indium solute at the Σ11[11̄0](113) symmetrical tilt grain boundary in face-centered cubic copper, replacing copper 1.2 Å from the grain-boundary plane, one solute atom for every 0.85 nm²; DFT (r2SCAN) (remark: this method missed its lab check); segregation energy from a substitutional site in bulk Cu (negative if bound): -0.21 eV
Ta segregant at the N-terminated Cu(111)/WC-type TaN(0001) coincidence interface, solute coverage 1 atom per 0.66 nm², 4:3 coincidence cell, 30° rotation, TaN strained -0.6% and -0.6%; DFT (PBEsol) (remark: not checked against measurements; an idealized interface, with no sites tried inside the TaN; the two sides sheared, so it depends on the coverage); segregation energy from a substitutional site in bulk Cu (negative if bound) (most stable site): -2.94 eV
Ti at the coincidence interface of Cu(001) with TiN(001), substituting for Cu 1.3 Å from the interface plane, one solute atom per 0.83 nm², matched at 13:9 surface cells, rotated by 33.7°, TiN strained by 1.5% and 1.5%; DFT (r2SCAN) (remark: not checked against measurements; an idealized interface, with no sites tried inside the TiN); segregation energy from a substitutional site in bulk Cu (negative if bound): -0.95 eV